Calculated properties

O diffusion along the coincidence interface of Mo(110) with two sheets of graphene, matched at 16:22 surface cells, rotated by 6.2°, graphene strained by -0.1% and -2.6% by rev-vdW-DF2 (remark: the same calculation in r2SCAN missed its lab check; an idealized interface) → segregation energy from its most stable site in bulk Mo (negative if bound) -2.92 eV
Ru diffusion along the Σ9 (114)[1-10] symmetric tilt grain boundary in bcc Mo by PBEsol (remark: the same calculation in r2SCAN missed its lab check) → segregation energy from its most stable site in bulk Mo (negative if bound) -1.12 eV